Computed values

formula  case  theory  remark  highest recoil energy among the slab's silicon atoms [eV]  highest recoil energy among the slab's oxygen atoms [eV]  highest recoil energy among the slab's hydrogen atoms [eV]  highest recoil energy among the slab's chlorine atoms [eV]
α-quartz SiO2(0001) with 9.7 geminal silanols per nm², after adding 5.6 HCl per nm²  one impact of a neutral 25 eV Ar atom, incident along the normal, aimed at a point 0.1 Å from the highest Si atom, on a line that passes 1.22 Å from Cl 0.6 Å above the top and 0.10 Å from Si 1.1 Å below the top, slab at 0 K  r²SCAN molecular dynamics  the total energy wasn't well conserved; one trajectory, not a mean  1.73  4.73  0.52  9.59